According to r2SCAN+rVV10, a (20-1)-oriented surface of monoclinic ZnSnAsP (space group Cc, #9) has an E<sub>surf</sub> of 0.88 J/m². According to r2SCAN, a (010)-oriented surface of orthorhombic Zn<sub>2</sub>SiO<sub>5</sub> (space group Imm2, #44) has an E<sub>surf</sub> of 1.00 J/m².